First-principles data

the reaction Ru(C2H5)Cp(CO)* → Ru(C2H5)(Cp)* + CO* on Ru(10-11)
functional: harmonic transition-state theory on RPBE//rev-vdW-DF2
remark: the barrier may be far too high, as the path may not begin at the reactant's lowest pose; the path may not begin at the reactant's pose
log10 of the site-normalized backward rate constant in s⁻¹ at unit coverages, 300 °C: 7.6

neutral Tc atom interacting with a neutral Ag atom in vacuum, lowest state found, referenced to the free atoms
functional: scalar-relativistic PBE0
remark: not checked against measurements
interatomic potential at 2.4 Å: -1.128 eV

a-InGaZnO (In:Ga:Zn = 1:4:1), In atom (with a share of the trapped electrons; neighbours O at 2.13, 2.25, 2.43 and 2.45 Å; nearest metal Zn at 2.62 Å; 3.02 Å from the defect) at interstitial H (charge -1; as a hydroxyl; nearest metals Ga at 2.4 Å, Zn at 2.5 Å, Zn at 2.5 Å, Ga at 2.8 Å and In at 3.0 Å)
functional: HSE06 ΔSCF on r²SCAN geometries
remark: not checked against measurements; a learned potential made the glass; it may ionize in a larger cell; metals trap two of the electrons, and in HSE06 such forms are almost never as stable as charge +1; without the cell's charged background, about 0.2 eV higher per unit of positive charge
ΔBE(In 3d) relative to the In mean in the defect-free film: -0.99 eV

bare (1̄11) surface of monoclinic ZrO₂, Cl atom (bonded to 2 Zr of the surface) of the adsorbed product of the step HfCl4 → HfCl3* + Cl*, adsorbed at a surface density of 0.75 × 10¹⁴ per cm²
functional: PBEsol ΔSCF on r²SCAN+rVV10 geometries
remark: not checked against measurements; the product may have lower forms
Cl 2p3/2 CLS vs. Hf-bonded Cl in gas-phase HfCl₄: -2.90 eV